layered hexagonal (held flat) GaN with Y on 16.7% of the cation sites, clamped to the wurtzite phase's (0001) plane at -1% biaxial strain, one quasi-random Ga40Y8N48 cell by HSE06 on r2SCAN+rVV10 geometries (remark: this method missed its lab check) -> calculated VBM–CBM gap (counting any defect levels) 2.96 eV
sphalerite-type AlN with Nd occupying 8.33% of the cation sublattice, fully relaxed, single Al<sub>44</sub>Nd<sub>4</sub>N<sub>48</sub> SQS by r2SCAN+rVV10 (remark: the same calculation in HSE06 missed its lab check; 4f levels left out) -> calculated VBM–CBM gap (counting any defect levels) 3.37 eV